DFT results

* Be-doped InP (F-43m, 7.3×10²⁰ cm⁻³, 3.7% of In sites substituted), ordered array of charge-neutral dopants, undoped lattice constants from r2SCAN+rVV10: r²SCAN (remark: not checked against measurements) mean linear lattice strain if the cell were freed -0.578 %, linear lattice strain per dopant density -7.96 Å³, computed change in the band gap from the dopants' lattice strain alone 0.101 eV
* bare Ru(0001) surface, reaction Et2S → C2H5S* + C2H5* (Et2S = diethyl sulfide), 1.01 nm² of surface per supercell: optB88-vdW//r²SCAN+rVV10 (remark: not checked against measurements) reaction energy (from the separated reactants to the adsorbed products) -2.52 eV
* amorphous InGaZnO4 of low density (4.75 g/cm³), O atom (bonded to 1 In and 3 Zn; 3.55 Å from the defect) at interstitial H (charge -1; as H on metal; nearest metals Ga at 1.7 Å, Zn at 1.7 Å, Zn at 3.4 Å, In at 3.6 Å and Zn at 3.6 Å): HSE06 on r²SCAN geometries (remark: such values missed their lab check; a learned potential made the glass; usually not the lowest form at this charge; the sign means little, as η is near 1) quadrupole coupling C_Q of ¹⁷O -3.10 MHz
* gas-phase dissociation RhCp(CO)(NCMe) → RhCp(CO) + MeCN, NCMe: acetonitrile: B2GP-PLYP-D3(BJ)//ωB97X-D3(BJ) (remark: not checked against measurements; a ground state's spin is unsure) bond dissociation energy at 0 K 1.49 eV
* ZrCl$_{3}$⁻ + NSi$_{2}$H$_{6}$ channel of dissociative attachment to ZrCl$_{3}$(NSi$_{2}$H$_{6}$) in the gas phase: r²SCAN-D4//ωB97X-D3(BJ) (remark: not checked against measurements; a ground state's spin is unsure) thermochemical threshold energy at 0 K 3.15 eV
* bixbyite diindium trioxide, substitutional Co on the In site, charge 0, spin 2, on the In site with 6 O at a mean 2.18 Å, about S6 symmetry, nucleus: Co with 6 O at 2.06 to 2.08 Å, part of the defect and with the most spin: HSE (remark: not checked against measurements) quadrupole coupling eQVzz/h of ⁵⁹Co -191 MHz, field-gradient asymmetry η 0.00
* gaseous W(NtBu)(NMe2)2, name: (tert-butylimido)bis(dimethylamido)tungsten: ωB97X-D3(BJ) zero-point energy 7.954 eV
* (110) surface of molybdenum with a 2×1 superstructure of oxygen in threefold hollows at half-monolayer coverage, Ge atom (in GeH3; bonded to 3 H, and to 3 Mo of the surface) of reacted GeH4 (split into GeH3 (on Mo) and H (on Mo)), areal coverage of 0.89 per square nanometer: r²SCAN ΔSCF on r²SCAN+rVV10 geometries (remark: its lab check passed, but had no case like this; a 3p hole stands in for the 3d one; other products may be lower) core-level Ge 3d5/2 binding energy (from the Fermi level, calibrated to one measured line) 29.17 eV